[hybrid DFT (HSE06)] tetragonal CaSc2AlO (space group #123) (remark: without LO-TO splitting): highest-frequency Γ mode without LO–TO splitting = 461 1/cm
[r²SCAN+D3(BJ)] antifluorite Li2Te, -1% biaxial strain in the (001) plane (remark: without LO-TO splitting): highest-frequency Γ mode without LO–TO splitting = 323 1/cm
[DFT (PBEsol)] trigonal SrLaAg2Ga2 (space group #164), -1.2% uniaxial strain along [11-20] (remark: doubtful: it relaxed to a cell whose proportions differ from the given one's by over 8%; without LO-TO splitting): highest-frequency Γ mode without LO–TO splitting = 164 1/cm
[PET-OMAD-S (machine-learned potential)] rhombohedral CdGa4P4Se (space group #160) (remark: without LO-TO splitting): highest-frequency Γ mode without LO–TO splitting = 362 1/cm
[r²SCAN+D3(BJ)] pyrite-type GeN2 (space group #205), +1% biaxial strain in the (001) plane (remark: without LO-TO splitting): highest-frequency Γ mode without LO–TO splitting = 980 1/cm
[PET-MAD-S 1.6 (machine-learned potential)] NbIrPb (space group F-43m) (remark: without LO-TO splitting): highest-frequency Γ mode without LO–TO splitting = 182 1/cm
[DFT (r2SCAN)] monoclinic Ba2SbNbO6 (space group #12) (remark: without LO-TO splitting): highest-frequency Γ mode without LO–TO splitting = 733 1/cm
[rVV10] HfPt3S8 (space group P-3m1) (remark: without LO-TO splitting): highest-frequency Γ mode without LO–TO splitting = 322 1/cm